Task: estimate the r2SCAN+rVV10 result for RbYZnBr6 [P312].
Answer: electric field gradient (EFG) V_zz at zinc nuclei -0.48 ×10²¹ V/m², electric field gradient asymmetry η at the zinc nucleus 0.00, absolute value of the nuclear quadrupole coupling constant of zinc 1.42 MHz, highest NQR transition frequency for Zn 0.425 MHz, electric field gradient (EFG) V_zz at bromine nuclei -12.8 ×10²¹ V/m² and electric field gradient asymmetry η at the bromine nucleus 0.81

Task: estimate the r2SCAN result for V6PtAu [Pm-3].
Answer: incompressibility 183 GPa

Q: What does r2SCAN give for MgIrGa [P-6m2]?
A: The volume-normalized absorption cross section of a small nanosphere in water (400–700 nm) is 13 μm²/μm³ and the volume-normalized absorption cross section of a small nanosphere in water (700–1350 nm) is 5.7 μm²/μm³.

Q: What does r2SCAN give for Zr2CN [P4/mmm]?
A: The Zr 4d projected DOS at the Fermi level (states/eV per Zr atom) is 0.33, the C 2p projected DOS at the Fermi level (states/eV per C atom) is 0.14 and the N 2p projected DOS at the Fermi level (states/eV per N atom) is 0.096.

Q: What does r2SCAN give for VMo3 [Fm-3m]?
A: The V 3d projected DOS at the Fermi level (states/eV per V atom) is 0.50 and the Mo 4d projected DOS at the Fermi level (states/eV per Mo atom) is 0.38.

Task: estimate the r2SCAN result for Sc4SiCBi [Cmcm].
Answer: mean Sc Bader volume 11.8 Å³, mean Si Bader volume 37.6 Å³, mean C Bader volume 16.2 Å³ and mean Bi Bader volume 40.8 Å³

Task: estimate the r2SCAN+U result for Rb2UCl6 (dirubidium uranium hexachloride) [C2/m].
Answer: convex hull distance ΔE_hull 0.0 meV/atom and density ρ 3.50 g/cm^3

Task: estimate the r2SCAN result for Ca2Pt7GaAs3 [I-4m2].
Answer: absolute value of the nuclear quadrupole coupling constant of gallium 2.75 MHz and highest NQR transition frequency for Ga 1.38 MHz